{"compound": "MoP", "space_group": "Cmcm", "method": "r2SCAN", "mass per unit volume [g cm⁻³]": 7.509, "average nearest-neighbor distance [angstrom]": 2.394, "lattice parameter a [angstrom]": 3.150, "lattice constant b [angstrom]": 8.485, "length of lattice vector c [angstrom]": 4.201, "avg. NN distance at the P site (2 neighbors) [angstrom]": 2.411, "experiment": "MoP (P-6m2): density 7.34 g/cm³"}
{"compound": "Cd3Zn3S4Se2", "space_group": "P3m1", "method": "HSE06@PBE", "calculated E_gap [eV]": 1.52}